copper(II) molybdate-III by rVV10 (remark: not the ground state) => magnetization M 0.17 μB/atom
Zr3GaO [Cmcm, #63], Ga_Zr (q = 0) defect (15-fold site), 30-atom cell, chemical potentials of the pure elements by r²SCAN+D3(BJ)+SOC => energy of formation 1.37 eV
BaGaAl [P-6m2, #187] by PBEsol => stiffness matrix element C13 17.39 GPa, stiffness matrix element C33 64.06 GPa, stiffness matrix element C44 25.03 GPa, polycrystalline Poisson's ratio ν (Hill average) 0.233, isotropic aggregate VP 4.060 km s⁻¹, transverse sound velocity vt of the polycrystalline aggregate 2.394 km s⁻¹
GeBiTe3 [P-31m, #162], isolated sheet, 4-layer slab by r²SCAN+D3(BJ) => average nearest-neighbor distance 2.668 Å, vertical height h between the lowest and highest atoms 25.90 Å, average interlayer spacing 7.293 Å
MgTi3C [Pm-3m, #221], Pb_Mg defect, 1-in-7 replacement by LDA (remark: doubtful: it includes the strain energy of another functional's geometry) => energy of substitution -1.35 eV
Rb2PbGe2Se4 [C2/m, #12] by PBEsol (remark: doubtful) => hole effective mass mh* harmonically averaged over directions 0.463 mₑ
InGa3N2Sb2(010) [Cm, #8], 7.6-Å-thick slab by PBEsol => surface energy per unit area 0.40 J m-2
PtAl3(110) [Pnma, #62], 7.6-Å-thick slab by HSE12s => calculated energy band gap 0.00 eV
rock-salt ZrC [Fm-3m] by BEEF-vdW => DOS near EF (about ±0.4 eV) 0.157 states/eV per atom
Cs2IrFCl5(100) [I4mm, #107], 3.6-Å-thick slab by r²SCAN+D3(BJ) => surface energy per unit area 0.20 J m-2
Ti6Pt7Al16 [Fm-3m] by SCAN => DOS near EF (about ±0.4 eV) 0.298 states/eV per atom
MgSn4ZnO6 [Cm, #8] by HSE06+D3 => atomic volume 17.4 Å3/atom